Computed values

With PW91, we obtain for a (11-20) slab of SrGaAl (P-6m2) (10.9 Å thin film) a density of states within about 0.2 eV of the Fermi level of 0.870 states/eV per atom. With r²SCAN, we obtain for a sheet of TiS3 (titanium trisulfide) an ionization potential of 5.56 eV. Calculations on Zn-site Ga in Mg2Zn2S3Te (Amm2) (1 out of 8) with TPSS (remark: doubtful: it includes the strain energy of another functional's geometry) yield a substitution energy of 1.18 eV. Calculations on GeSi2N4 (P2_1/m) with PET-OMat-S (machine-learned potential) yield a volume of 11.3 Å³ per atom.